Computed values

When Ca2CoPt3 [R-3m] is calculated with MACE-MPA-0 (machine-learned potential) (remark: not the ground state), the enthalpy of formation is -0.73 eV per atom. We ran r2SCAN+D3(BJ) on AuBr3 [P21/c] (remark: doubtful: it includes the strain energy of another functional's geometry) and found that its enthalpy of formation is -0.36 eV per atom. In the lab, AuBr3 (P21/c) shows a formation enthalpy of -53.26 kJ/mol (298 K). We ran r²SCAN on TaNb2CN2 [P3m1] and found that its enthalpy of formation is -1.04 eV per atom. We ran MACE-MPA-0 (machine-learned potential) on Mg2Pt2ZnIn [P-4m2] and found that its enthalpy of formation is -0.55 eV per atom. When Sr2MgNbO6 [C2/m] is calculated with HSE (remark: doubtful: it includes the strain energy of another functional's geometry), the enthalpy of formation is -2.74 eV per atom. We ran RPA@r2SCAN on Sc4Ag2LiAl [R-3m] and found that its enthalpy of formation is -0.20 eV per atom. When Au2CuPbS4 [I-42m] is calculated with rMS-RPBEl (remark: doubtful: it includes the strain energy of another functional's geometry), the enthalpy of formation is 0.10 eV per atom. When SrLa2HfO6 [R-3] is calculated with LAK, the enthalpy of formation is -3.70 eV per atom.